Simulation summary

Calculations on LuYAl6 [P4/mmm] with PET-OMAD-S (machine-learned potential) yield a bulk modulus B of 71 GPa. With SevenNet-0+D3(BJ) (machine-learned potential), we obtain for C6Cl8O4 [P-1] (remark: doubtful: it relaxed to a cell whose proportions differ from the given one's by over 8%) a Hill-averaged shear modulus GH of 2.64 GPa, a VRH-averaged elastic modulus E of 6.80 GPa and a Poisson's ratio (Voigt–Reuss–Hill average) of 0.289. Calculations on Ba₂Ni₄Sn₃Bi [P-4m2] with PET-OMat-S (machine-learned potential) (remark: without LO-TO splitting) yield a highest phonon wavenumber at q = 0 (without LO–TO splitting) of 176 cm⁻¹. Calculations on CaCu2AsSb [P3m1] with optPBE-vdW yield an electronic DOS in a window of about ±0.2 eV centered on the Fermi energy of 0.498 states/eV per atom. Calculations on ZrTeFI [R3m] (R3m site ordering, fraction of unlike pairs = 55%) with evGW@r2SCAN yield a calculated bandgap energy of 1.9 eV. With PBEsol+SOC, we obtain for Fe₄CoSn₂ [R-3m] a net magnetic moment μ of 1.5 Bohr magnetons per atom. Calculations on FeCoSe₃ [Cmc2₁] with DFT-PBEsol (remark: doubtful) yield an electronic DOS in a window of about ±0.2 eV centered on the Fermi energy of 0.484 states/eV per atom. With DFT-r2SCAN, we obtain for Mg₂Cd₂HgTe₅ [Cm] (-2% biaxial strain parallel to (001)) a me* of 0.13 mₑ. With DFT-PBEsol, we obtain for NiGe2 [Cmce] a volume per atom of 15 A^3/atom. Calculations on MnI2 [C2/m] with PBEsol+DMFT yield a largest lasting magnetic moment of any d shell in the paramagnetic regime of 4.876 μ_B and a largest instantaneous d-shell magnetic moment of 4.888 μ_B. Calculations on CrRh₄ [I4/m] (-3% biaxial strain parallel to (001)) with MS-B86bl yield a calculated bandgap energy of 0.0 eV. With DFT-r2SCAN, we obtain for Co₅Cu₇ [Cmmm] a volume per atom of 11 A^3/atom.